Simulation summary

We ran PBE0-D3(BJ) on the gas-phase reaction SbCl3(NMe3) → SbCl3 + NMe3 and found that its Sb-L bond length in the reactant (L = leaving ligand, bound through N) is 2.649 Å, its Wiberg-Mayer bond order to the leaving group (total) is 0.21, its reciprocal of the compliance constant of the bond that breaks is 36 N/m, its Q$_{Bader}$(L), L = leaving ligand, reactant geometry is 0.09 e and its electronic dissociation energy to unrelaxed fragments is 76 kJ/mol.